compound & space group & case & theory & remark & result \\
\hline
Sc-Cu-Au-Ga compound Sc4Cu3AuGa4 & No. 6 & - & PBEsol & - & average volume per atom 16 Å³ per atom \\
Cr-Pt compound Cr5Pt3 & No. 65 & point defect Al(Pt) (next to 8 Cr and 4 Pt), 1/12 substitution & PBEsol & doubtful: the cells may be in different spin or electronic states, so their differences needn't come from the stated change & a-axis lattice constant 7.437 angstrom; length of lattice vector b 7.663 angstrom; unit cell dimension c 3.715 angstrom; average bond length at the dopant site (12 nearest neighbors) 2.694 angstrom; per-atom volume change ΔV/V0 -0.459 % \\